{"formula": "FLiBe", "sg": "Fddd, No. 70", "xc": "HSE06", "computed least direct gap [eV]": 10.65}
{"formula": "Au₂F₁₂Mg", "sg": "P4̄m2, No. 115", "xc": "HSE06", "computed least direct gap [eV]": 3.53, "computed band gap with spin-orbit coupling [eV]": 3.47}
{"formula": "lithium orthoniobate", "sg": "Cmcm, No. 63", "xc": "HSE06", "computed least direct gap [eV]": 4.45}
{"formula": "Ca₂ClP", "sg": "R3̄m, No. 166", "xc": "r2SCAN", "computed least direct gap [eV]": 2.12}
{"formula": "B₂CsO₆Ta", "sg": "Amm2, No. 38", "xc": "r2SCAN", "computed least direct gap [eV]": 4.22}
{"formula": "AcBrF2", "sg": "R-3m", "xc": "HSE06", "computed least direct gap [eV]": 6.60}
{"formula": "Na3H(CN2)", "sg": "P63/mmc", "xc": "HSE06", "computed least direct gap [eV]": 4.13, "density [g/cm³]": 1.87}
{"formula": "ClPS", "sg": "Ama2, No. 40", "xc": "HSE06", "computed least direct gap [eV]": 3.59}